DFT results

Within DFT (r2SCAN), RuMo2Se4 (P-1) is found to have a crystallographic density Dx of 6.64 g cm⁻³, an E_hull (compound itself excluded from the hull) of -33 meV atom⁻¹ and a cohesive energy Ec of 4.63 eV atom⁻¹.
N3Tb4 (I4/mmm) was studied in r²SCAN with the coupling to phonons, where its electronic specific heat coefficient γ calculated with r2SCAN equals 6.56 mJ/(mol K²).
Ag2HgO2 (P4_32_12) was studied in HSEsol (remark: without LO-TO splitting), where its highest-frequency Γ mode without LO–TO splitting equals 612 cm-1.
Ca2Na5 (R-3m) was studied in DFT (PBEsol), where its modulus of rigidity (G) equals 4 GPa and its Young's modulus equals 10 GPa.
Within r²SCANh, quadruple perovskite Cr4Cu3LaO12 is found to have an electronic band gap (r2SCANh hybrid meta-GGA) of 1.24 eV and a r²SCANh direct–fundamental gap difference of 0.15 eV.
AlSe (R3m) was studied in r²SCAN+rVV10, where its modulus of rigidity (G) equals 19 GPa and its Young's modulus equals 47 GPa.
Within DFT (r2SCAN), CaRu2O6 (P-31m) is found to have a bulk modulus K of 111 GPa.
AlAsCdSe (Pmm2) was studied in DD-r²SCANH with spin-orbit coupling, where its difference between the lowest direct and fundamental band gaps (E_dir − Eg) in DD-r2SCANH equals 0.08 eV.
NTa3 (P6_322) was studied in DFT (r2SCAN), where its ΔEf equals -0.73 eV atom⁻¹.
Within harmonic phonons (r²SCAN+U, with PBEsol+U's Born charges), Ag2MnNiO4 (P2/c) is found to have a minimum Γ-point optical phonon frequency using r2SCAN with a Hubbard U correction (imaginary modes negative) of 83 cm-1, an ω_max(Γ) (r2SCAN+U, no LO-TO splitting) of 641 cm-1, a lowest vibrational frequency among modes that double the unit cell (r2SCAN with Hubbard U, negative for an unstable mode) of 32 cm-1, a r2SCAN+U most negative phonon frequency (0 if no imaginary modes) of 0 cm-1, a maximum phonon frequency (r2SCAN+U) of 668 cm-1 and an average vibrational frequency from r2SCAN with a Hubbard U correction of 334 cm-1.
The (0001) facet of ordered Hf0.5Ti0.5B2 (P6/mmm) was studied in DFT (r2SCAN), where its surface energy γ equals 4.13 J/m^2.
Within HSEsol, Cu2Se3Si (Cc) is found to have a magnetic moment of 0.00 Bohr magnetons per atom.
In the lab, Cu2ZnGeTe4 (I-42m) shows a density of 6.067 g/cm³ (stannite, 300 K, X-ray). Cu2ZnGeTe4 (I-42m) was studied in DFT (r2SCAN), where its crystallographic density Dx equals 5.92 g cm⁻³, its E_hull (compound itself excluded from the hull) equals 12 meV atom⁻¹, its cohesive energy Ec equals 3.01 eV atom⁻¹ and its electronic density of states at the Fermi level N(EF) equals 0.04 per eV per atom.
β-B4BaO7 was studied in DFT (r2SCAN), where its theoretical E_gap equals 7.20 eV.
Within hybrid DFT (HSE06), AgInS4Zn2 (I-42m) is found to have a low-frequency dielectric constant of 8.7.
O6Pb2Pt (Pnnm) (temperature: 300) was studied in Boltzmann equation in PET-MAD, on a structure that the potential relaxed and DFT didn't (remark: without scattering by electrons), where its directionally averaged lattice contribution to the thermal conductivity at 300 K (MLFF + BTE) equals 4.47 W m⁻¹ K⁻¹, its largest principal value of the lattice thermal conductivity tensor at 300 K (machine learning interatomic potential, phonon BTE) equals 5.42 W m⁻¹ K⁻¹, its κL along the lowest-κ direction at 300 K (MLIP, BTE) equals 2.87 W m⁻¹ K⁻¹, its ratio of κL along the most conductive direction to that along the least conductive at 300 K (Boltzmann transport, ML interatomic potential) equals 1.89, its average isotopically pure lattice thermal conductivity at 300 K (BTE, machine-learning potential) equals 4.47 W m⁻¹ K⁻¹ and its κ_lat (a axis, 300 K, MLIP-BTE) equals 5.12 W m⁻¹ K⁻¹.